Simulation summary

1. Ti2Co2IrPtZn2 (P-4m2): r2SCAN D(E<sub>F</sub>) 0.31 per eV per atom
2. hexagonal Sc<sub>3</sub>FeGa<sub>3</sub>Sn<sub>2</sub> intermetallic (P-62m): r2SCAN D(E<sub>F</sub>) 0.14 per eV per atom
3. monoclinic Ni<sub>8</sub>RhIr<sub>2</sub> intermetallic (C2/m): r2SCAN D(E<sub>F</sub>) 1.04 per eV per atom
4. trigonal iridium aluminum silicide (Ir<sub>2</sub>Al<sub>2</sub>Si) (P-3m1): r2SCAN D(E<sub>F</sub>) 0.35 per eV per atom
5. hexagonal LaRh<sub>6</sub>SbSi<sub>3</sub> (P-6m2): r2SCAN D(E<sub>F</sub>) 0.43 per eV per atom
6. rhombohedral Zr<sub>2</sub>CrCo<sub>3</sub> intermetallic (R-3m): r2SCAN D(E<sub>F</sub>) 0.76 per eV per atom
7. hexagonal SrMg<sub>6</sub>In<sub>4</sub> intermetallic (P-6m2): r2SCAN D(E<sub>F</sub>) 0.30 per eV per atom
8. PuGe3 (Pm-3m): r2SCAN D(E<sub>F</sub>) 0.79 per eV per atom
9. orthorhombic SrCu<sub>2</sub>Al<sub>5</sub> intermetallic (Immm): r2SCAN D(E<sub>F</sub>) 0.25 per eV per atom
10. monoclinic thallium calcium protactinium sulfide (Tl<sub>2</sub>CaPaS<sub>4</sub>) (P2/m): r2SCAN+rVV10 D(E<sub>F</sub>) 0.23 per eV per atom
11. rhombohedral Sc<sub>3</sub>Rh<sub>4</sub>Sn intermetallic (R-3m): r2SCAN D(E<sub>F</sub>) 0.76 per eV per atom
12. hexagonal titanium rhodium silicide (TiRhSi) (P-62m): r2SCAN D(E<sub>F</sub>) 0.75 per eV per atom
13. tetragonal VAgZn<sub>2</sub> intermetallic (P4/mmm): r2SCAN D(E<sub>F</sub>) 0.32 per eV per atom
14. Lu6MoSb2 (P-62m): r2SCAN+rVV10 D(E<sub>F</sub>) 0.26 per eV per atom
15. orthorhombic GdSi (gadolinium monosilicide) (Pnma): r2SCAN D(E<sub>F</sub>) 0.32 per eV per atom
16. orthorhombic As<sub>2</sub>CSc<sub>5</sub> (Pbam): r2SCAN D(E<sub>F</sub>) 0.57 per eV per atom